formula & symmetry & theory & result \\
\hline
trigonal Br6 Ce1 Sc1 & P$\bar{3}$1m, #162 & r²SCAN+rVV10 & μ$_{0M}$ 0.042 T \\
triclinic C$_{12}$H$_{24}$MnN$_{10}$O$_{8}$ & P$\bar{1}$, #2 & HSE & calculated direct band gap 3.59 eV \\
Na3PdIn3O8 & R-3m & r²SCAN & number of 4d electrons per palladium atom in filled states 7.9; centre of gravity of the occupied Pd 4d states with respect to the top of the valence band -3.21 eV; number of 5s electrons per indium atom in filled states 0.6; centre of gravity of the occupied In 5s states with respect to the top of the valence band -4.50 eV; number of 5p electrons per indium atom in filled states 0.7; centre of gravity of the occupied In 5p states with respect to the top of the valence band -3.01 eV \\
monoclinic Na2 S4 Sb1 Sm1 & P2/m, #10 & r²SCAN & effective electron mass in the b direction 0.20 m₀; electron effective mass in a direction tilted 2 degrees from the a axis 0.64 m₀; m$_{e}$* at 2° from the ab-plane normal 1.0 m₀ \\